Computed values

Formula, Symmetry, Case, measured, Method, Remark, Surface energy per unit area [J/m²]
(1 1 0)-oriented ordered Sc0.75In0.25N surface, #123, 6.8 Å film, -, PET-OMAD-S (machine-learned potential), -, 1.18
(0 1 0)-oriented emplectite CuBiS2 surface, -, 9.7 Å film, -, PET-OMat-S (machine-learned potential), -, 0.33
purple gold (AuAl2), -, "(1 1 1) surface plane, 6.9 Å film", -, r²SCAN, -, 1.19
MnP-type PdGe, Pnma, "(010) surface, 7.2 Å film", -, GGA-PBE, doubtful: it includes the strain energy of another functional's geometry, 1.12
(0 0 1)-oriented S-phase MgCuAl2 surface, -, 14.1 Å film, -, GGA-PBE, doubtful: it includes the strain energy of another functional's geometry, 1.37
Ag, Fm-3m, "(111) surface, 14.0 Å film", Ag (Fm-3m): mean surface energy 1.14 J/m² (crystal-vapour), r²SCAN, doubtful: it includes the strain energy of another functional's geometry, 0.88
(11-20)-oriented lithium osmate surface, #167, 5.1 Å film, -, GGA-PBE, doubtful: it includes the strain energy of another functional's geometry, 1.19
In4AlP5, R3m, "(11-20) surface, 4.1 Å film", -, PET-OMat-S (machine-learned potential), -, 0.49
(0 0 1)-oriented orthorhombic TiNiSi surface, -, 7.0 Å film, -, r²SCAN, -, 2.79
(1 1 0)-oriented zinc blende gallium(III) phosphide surface, -, 11.7 Å film, "surface energy 1.5 J/m² (single crystal, (110) face, indentation bend fracture)", PET-OMat-S+D3(BJ) (machine-learned potential), -, 1.03
(1 0 0)-oriented W2FeB2 surface, #71, 7.9 Å film, -, GGA-PBE, -, 3.76
(0 1 0)-oriented In2GaAl3P3As3 surface, #8, 18.2 Å film, -, PET-OMAD-S (machine-learned potential), -, 0.76
(1 1 0)-oriented face-centered cubic cobalt surface, -, 3.7 Å film, "Co (Fm-3m): mean surface energy 2.282 J/m² (high temperature, near melting point)", LDA, doubtful: it includes the strain energy of another functional's geometry, 3.08
(11-20)-oriented ordered Ta0.5Nb0.5N surface, #187, 7.4 Å film, -, PET-OMat-S (machine-learned potential), -, 2.21
AgBi2S3Br, P21/m, "(010) surface, 8.0 Å film", -, GGA-PBEsol, -, 0.37
(10-10)-oriented ScInGa2O6 surface, #164, 8.6 Å film, -, GGA-PBEsol, -, 1.03
(1 1 0)-oriented Ni2ZnCu surface, #225, 4.0 Å film, -, LDA, -, 2.12
(1 0 0)-oriented Sc2InN3 surface, #12, 6.8 Å film, -, GGA-PBEsol, -, 1.07
(1 1 0)-oriented ordered PbS0.4Se0.6 surface, #12, 8.2 Å film, -, PET-OMAD-S (machine-learned potential), -, 0.43
(0 1 0)-oriented calcium fluoride surface, #62, 5.3 Å film, CaF2 (phase not stated): surface energy 0.45 J/m² (78 K), GGA-PBEsol, -, 0.60
(0 1 0)-oriented MoGeSi surface, #65, 8.1 Å film, -, MACE-MPA-0 (machine-learned potential), -, 1.72
(10-10)-oriented Ti2CN surface, #166, 4.3 Å film, -, GGA-PBE, doubtful: it includes the strain energy of another functional's geometry, 3.34
In2GaNAs2, Imm2, "(100) surface, 7.8 Å film", -, WC, doubtful: it includes the strain energy of another functional's geometry, 0.41
FePtNi2, Pmmm, "(110) surface, 8.5 Å film", -, EAM (force field), -, 2.19